First-principles data

CoNiSi4 (space group P4/mmm), ε_biax = +1.5% in the (001) plane by DFT (LDA) => mean atomic volume 12.6 Å3/atom